Computed values

1. NaLiMnBr2Cl2 (space group Pm): PBEsol bulk modulus K 20 GPa
2. In2GaAsSb2 (space group P-4m2, #115), neutral Ga antisite on the In site (Ga_In) (site 1 of 2), relative to the pure elements, supercell of 24 atoms: BEEF-vdW (remark: doubtful: it includes the strain energy of another functional's geometry) E_form -0.31 eV